According to r2SCAN meta-GGA, Os₂Ba₃C₄ [Cmmm] has a density of 6.49 g/cm³, a cohesive energy of 5.67 eV/atom and a states at Fermi level of 0.714 per eV per atom. At the r2SCAN meta-GGA level, HfAu₂O₅ [Fdd2] shows a formation energy of -1.4 eV/atom.